Computed values

zinc antimonite (P4₂/mbc) by r²SCAN+rVV10 -> magnetic moment 0.00 μB/atom
Pt-on-Os(0001) slab (strain −1%, temperature 150 °C) by RPBE -> mean d-band energy -2.61 eV, lowest energy of exchange with the subsurface layer 1.18 eV, CO adsorption energy E_ads -0.805 eV
Zr₂ON₂ (Iba2), scandium-on-zirconium substitution by the study of a defect (r²SCAN, against HSE06's band edges, with one trapped carrier's self-interaction removed) -> ΔE_f of the defect at midgap under optimal growth conditions for its formation 1.18 eV
TlCl (Pm-3m) by hybrid DFT (HSE06) -> computed band-gap energy 2.73 eV; vs measured: band gap = 3.25 eV (CsCl structure, 4.2 K, indirect, X6+ to R6-)
NiDySb₂ (P4/nmm), (001) surface by RPBE -> RPBE ΔE_ads(*C) 3.57 eV, RPBE ΔE_ads(*O) -0.98 eV, difference in energy of adsorption (C minus O) at the GGA-RPBE level 4.55 eV
Au/Pd(100) (ε = +2%, T = 330 K, F = 0.03 ML/s) by DFT (PBE) -> energy barrier for adatom migration on a terrace 0.633 eV, activation energy for step descent 0.529 eV
Pb₄Th₅ (P6₃/mcm) by DFT (r2SCAN) -> magnetic moment 0.00 μB/atom
RhCu₃Cl₆ (R-3) by DFT (r2SCAN) -> ΔH_f -0.68 eV per atom
neutral VV center in 3C-SiC with C at the side site under (+2, +2, +2)% strain by r²SCAN -> zero-phonon line 1.197 eV, total Huang–Rhys factor S 1.19, z component of the Stark dipole -2.97 D
ZnNiF6 (P-31c) by hybrid DFT (HSE06) -> computed minimum direct band gap 4.16 eV
GaCr₃B₄ (Pmmm) by DFT (r2SCAN) -> ΔH_f -0.28 eV per atom
BaTa₂O₁₁As₂ (Cm) by DD-r²SCANH with spin-orbit coupling -> computed band-gap energy 6.09 eV
Nb2SeS3 (Pm) by optB86b-vdW -> exfoliation energy normalised by in-plane area 26.9 meV Å⁻²
PbLiF₃ (Pm-3m) by DFT (r2SCAN) (remark: without LO-TO splitting) -> ω_max(Γ) 457 cm^-1
Bi₄TlO₄Cl₇ (C222₁) by DFT (r2SCAN) -> cell volume per atom 21.7 Å³/atom
tetragonal bismuth oxychloride (P4/nmm) by hybrid DFT (HSE06) -> computed band-gap energy 3.58 eV; vs measured: band gap = 3.2 eV (tetragonal)